According to SevenNet-l3i5 (machine-learned potential), the Y-Ru-Au compound Y3Ru2Au in P4/mmm has a bulk modulus B0 of 106 GPa.